- delafossite AgAlO2 [R-3m]: r2SCAN+rVV10 E_form -2.2 eV per atom
- hexagonal Ge2Sb2Te5 [P-3m1, trigonal]: r2SCAN+rVV10 net magnetic moment μ 0.0 μB per atom
- ordered In0.5Ga1.5GeS [Pc, monoclinic]: r2SCAN E_form -0.4 eV per atom
- MgPdTeO6 [P321, trigonal]: r2SCAN ρ 6.11 g cm⁻³, E_compound − E_competing phases 59 meV atom⁻¹, cohesion energy 4.08 eV per atom
- lutetium zirconium oxide (Lu2Zr5O13) [I-4m2, tetragonal]: G0W0 with spin-orbit coupling theoretical band-gap energy 4.6 eV
- calcium nitride (Ca3N2) [P-1, triclinic]: r2SCAN ρ 2.66 g cm⁻³, E_compound − E_competing phases 49 meV atom⁻¹, cohesion energy 4.07 eV per atom [experimental value: Ca3N2 (β, pseudohexagonal): density = 2.67 g/cm³ (theoretical (X-ray) density)]
- KTi4GeO2Te2 [Amm2, orthorhombic]: r2SCAN V/N 20 A^3/atom
- intermetallic TiCoNiAl [F-43m, cubic]: r2SCAN maximum local magnetic moment 1.38 Bohr magnetons, saturation magnetisation μ_0M_s 0.46 T, modulus of the electron spin polarization P(EF) 96 %, ferromagnetic stabilization energy relative to the lowest competing magnetic order 32.3 meV per magnetic atom
- Ho2ScHfRe4Os4 (0001) [P3m1, trigonal]: r2SCAN surface formation energy 2.5 J m-2
- In7As5Te3 [Cc]: HSE06 theoretical band-gap energy 0.3 eV
- Ag2HgGeS4 [I-42m]: r2SCAN shallow-donor binding energy in the hydrogenic effective-mass approximation 8.5 meV, donor Bohr radius 61.0 Å, static relative permittivity εr screening a point charge 13.9
- Fe9GaGe2 [I4/mmm], (116) surface: RPBE (remark: relaxed again to a c axis 8% longer than its try's) RPBE-calculated oxygen adsorption energy ΔE_O* -0.63 eV, RPBE-calculated carbon adsorption energy ΔE_C* 1.31 eV, difference in energy of adsorption (C minus O) at the GGA-RPBE level 1.94 eV
- NaNi2SbTe2 [P63/mmc]: r2SCAN V/N 22 A^3/atom
- ordered CdTe0.75S0.25 [Pmm2, orthorhombic]: r2SCANh net magnetic moment μ 0.0 μB per atom
- CrSnF7 [P21/c], (100) surface: r2SCAN CO adsorption energy E_ads from the exchange-correlation functional used in this trial -0.14 eV, internal bond length r of CO(ads) 1.125 Å
- Bi4As2Se3 [P-3m1, trigonal], chlorine at the selenium position: a hydrogen-like model (on r2SCAN+rVV10's band mass) (remark: a hydrogen-like estimate) ionisation energy of the defect's deepest level with respect to the closer band edge 0.00 eV, depth of the Cl donor level below the CBM 0.00 eV
- MnPd15Se31I [P1, triclinic]: r2SCAN+rVV10 E_form -0.3 eV per atom
- barium tin nitride (BaSnN2) [R-3m, rhombohedral]: HSE06 theoretical band-gap energy 1.8 eV
- Ni2SnRe2TeO14 [P3, trigonal]: r2SCAN+U+rVV10 E_form -1.6 eV per atom
- Mo2RuB2 [P4/mbm], (310) surface: r2SCAN surface formation energy 3.0 J m-2
- RuSeS (110) [P2_13, cubic]: r2SCAN surface formation energy 1.4 J m-2
- ThV26 [Im-3m]: r2SCAN ρ 6.82 g cm⁻³, cohesion energy 4.69 eV per atom, DOS at the Fermi level 1.07 per eV per atom
- In2Te2S [Imm2]: r2SCAN+rVV10 net magnetic moment μ 0.0 μB per atom
- intermetallic RhSn2 (332) [I4/mcm, tetragonal]: r2SCAN surface formation energy 0.9 J m-2
- NiPt2 [P-3m1]: PBEsol bulk modulus B 261 GPa
- TiGeO3 [R-3]: r2SCAN+U+rVV10 net magnetic moment μ 0.0 μB per atom
- CaY3CuAu3Si4 [Cmcm, orthorhombic]: r2SCAN theoretical band-gap energy 0.0 eV
- tungsten technetium arsenide (W5TcAs12) [P-1, triclinic]: r2SCAN E_form -0.1 eV per atom
- Mg3AsN [Ibca, orthorhombic]: r2SCAN V/N 18 A^3/atom
- MnCr2O5 [Cmcm], (023) surface: r2SCAN+rVV10 surface formation energy 1.4 J m-2
- Cd3TeS2 [Fdd2, orthorhombic]: r2SCAN+rVV10 E_form -0.7 eV per atom
- CuGe2P3 [Cc]: r2SCAN E_form -0.1 eV per atom